Computed values

Y₅Si₃/AlGaN₂(0001) interface by r2SCAN with HSE06 band edges (remark: this method failed its lab check) -> n-type barrier height 0.61 eV, p-type barrier height 3.57 eV
hexagonal CdSe(101̄0)/tetragonal HgCdTe₂(100) [zincblende (110)] heterointerface by r2SCAN+rVV10 with HSE06 band edges -> barrier height for holes going from CdSe to HgCdTe₂ -0.65 eV, barrier height for electrons going from HgCdTe₂ to CdSe 0.38 eV
Fm-3m TbAs(100) on Pnma BaBr2(001) by r2SCAN+rVV10 -> minimum distance across the interface d_min 2.95 angstrom, interface dipole potential 0.52 eV
ScRu/SiGe(100) interface by r2SCAN with HSE06 band edges (remark: this method failed its lab check) -> n-type barrier height 0.56 eV, p-type barrier height 0.48 eV
V₂B₃/Si(100) interface by r2SCAN with HSE06 band edges (remark: this method failed its lab check) -> n-type barrier height 0.51 eV, p-type barrier height 0.61 eV
film of tetragonal MnAl(001) on monoclinic ScAl₃N₄(010) [wurtzite (11-20)] by r2SCAN+rVV10 (remark: this method failed a lab check: work of separation) -> ideal work of separation 1.86 J m-2
ZnS₀.₁₂₅Te₀.₈₇₅/ZnSe₀.₈₁₂₅Te₀.₁₈₇₅ heterojunction on a (001) MgSe substrate by HSE06 with spin–orbit coupling -> barrier height for electrons going from ZnS₀.₁₂₅Te₀.₈₇₅ to ZnSe₀.₈₁₂₅Te₀.₁₈₇₅ -0.599 eV, barrier height for holes going from ZnS₀.₁₂₅Te₀.₈₇₅ to ZnSe₀.₈₁₂₅Te₀.₁₈₇₅ 0.464 eV, computed band gap Eg of ZnS₀.₁₂₅Te₀.₈₇₅ 1.946 eV, computed band gap Eg of ZnSe₀.₈₁₂₅Te₀.₁₈₇₅ 1.811 eV
rhombohedral CaGa₂As₂(112̄0)/orthorhombic In₄Te₃(010) heterointerface by r2SCAN+rVV10 with HSE06 band edges -> barrier height for holes going from CaGa₂As₂ to In₄Te₃ 0.81 eV, barrier height for electrons going from In₄Te₃ to CaGa₂As₂ 0.75 eV
Pnma GeS(100) on P312 SrGeTeO6(11-22) by r2SCAN+rVV10 with HSE06 band edges -> barrier height for holes going from GeS to SrGeTeO₆ 3.53 eV, barrier height for electrons going from SrGeTeO₆ to GeS -0.02 eV
largely disordered AgAl/amorphous Al₂O₃, interfacial oxygen 4.5 nm⁻² by r2SCAN (remark: a learned potential made the glass; this method failed its lab check) -> effective work function 4.060 eV
Pnma PtSi(011) on P-3m1 PtSe2(0001) by r2SCAN+rVV10 -> ideal work of separation 0.80 J m-2, minimum distance across the interface d_min 2.39 angstrom, contact potential Vc 0.05 eV
epitaxial BaO on Si(001), with 6 added O atoms by r2SCAN with HSE06 band edges (remark: this method failed its lab check) -> VBO (barrier for holes from Si into BaO) 1.24 eV, internal photoemission threshold 1.90 eV
I-42d CuAlSe2(103) on I-42d CuInS2(103), fit 4 by r2SCAN+rVV10 with dielectric-dependent hybrid r2SCAN band edges (remark: not checked against measurements) -> barrier height for holes going from CuAlSe₂ to CuInS₂ -0.12 eV, barrier height for electrons going from CuInS₂ to CuAlSe₂ 1.28 eV
interface between Ni(111) and quartz-structured GeO₂(0001) by r2SCAN+rVV10 with HSE06 band edges -> n-type barrier height 0.60 eV
film of tetragonal Mn₃Ga(001) on monoclinic HfTe₃(001) by r2SCAN+rVV10 -> ideal work of separation 1.72 J m-2, minimum distance across the interface d_min 2.65 angstrom, contact potential Vc -0.74 eV
rhombohedral InSe(0001)/hexagonal MoTe₂(0001) heterointerface by r2SCAN+rVV10 with HSE06 band edges -> barrier height for holes going from InSe to MoTe₂ -0.46 eV, barrier height for electrons going from MoTe₂ to InSe -0.55 eV
GaSb/CdS0.4375Te0.5625 on GaSb(110) by HSE06 with spin–orbit coupling (remark: this method failed a lab check: barrier for electrons) -> barrier height for electrons going from GaSb to CdS₀.₄₃₇₅Te₀.₅₆₂₅ -0.339 eV
In₀.₅₆₂₅Al₀.₂₅Ga₀.₁₈₇₅As/In₀.₅Al₀.₀₆₂₅Ga₀.₄₃₇₅As heterojunction on a (001) InP substrate by HSE06 with spin–orbit coupling -> barrier height for electrons going from In₀.₅₆₂₅Al₀.₂₅Ga₀.₁₈₇₅As to In₀.₅Al₀.₀₆₂₅Ga₀.₄₃₇₅As -0.151 eV, barrier height for holes going from In₀.₅₆₂₅Al₀.₂₅Ga₀.₁₈₇₅As to In₀.₅Al₀.₀₆₂₅Ga₀.₄₃₇₅As -0.089 eV, computed band gap Eg of In₀.₅₆₂₅Al₀.₂₅Ga₀.₁₈₇₅As 0.981 eV, computed band gap Eg of In₀.₅Al₀.₀₆₂₅Ga₀.₄₃₇₅As 0.742 eV
interface between Au(111) and LaPO₄(010) by r2SCAN+rVV10 -> interfacial separation 2.31 angstrom
amorphous Hf2Ta2O9 on 4H-SiC by r2SCAN with hybrid band edges (remark: a learned potential made the glass) -> VBO (barrier for holes from 4H-SiC into Hf₂Ta₂O₉) 2.208 eV
tetragonal PdS(110)/cubic Si(110) heterointerface by r2SCAN+rVV10 with HSE06 band edges -> barrier height for holes going from PdS to Si -0.50 eV, barrier height for electrons going from Si to PdS -0.74 eV
Al₀.₇₅Ga₀.₂₅As₀.₀₆₂₅Sb₀.₉₃₇₅/In₀.₃₁₂₅Ga₀.₆₈₇₅As₀.₅₆₂₅Sb₀.₄₃₇₅ heterojunction on a (001) In₀.₁₂₅Ga₀.₈₇₅Sb substrate by HSE06 with spin–orbit coupling -> barrier height for electrons going from Al₀.₇₅Ga₀.₂₅As₀.₀₆₂₅Sb₀.₉₃₇₅ to In₀.₃₁₂₅Ga₀.₆₈₇₅As₀.₅₆₂₅Sb₀.₄₃₇₅ -1.036 eV, barrier height for holes going from Al₀.₇₅Ga₀.₂₅As₀.₀₆₂₅Sb₀.₉₃₇₅ to In₀.₃₁₂₅Ga₀.₆₈₇₅As₀.₅₆₂₅Sb₀.₄₃₇₅ -0.221 eV, computed band gap Eg of Al₀.₇₅Ga₀.₂₅As₀.₀₆₂₅Sb₀.₉₃₇₅ 1.352 eV, computed band gap Eg of In₀.₃₁₂₅Ga₀.₆₈₇₅As₀.₅₆₂₅Sb₀.₄₃₇₅ 0.095 eV
film of Cu3Au-type VIr₃(110) on cubic CdSe(110) by r2SCAN+rVV10 -> minimum distance across the interface d_min 2.45 angstrom, interface dipole potential 0.18 eV
Pnma Co2Si(100) on I-42m Cu2ZnGeSe4(101) by r2SCAN+rVV10 -> minimum distance across the interface d_min 2.24 angstrom, interface dipole potential -0.95 eV